When the gas-phase dissociative ionization e⁻ + CrCp(OH) → Cr(OH)⁺ + Cp + 2 e⁻ is calculated with CCSD(T)//ωB97X-D3(BJ) (remark: not checked against measurements), the thermochemical threshold Eth(0 K) is 11.12 eV.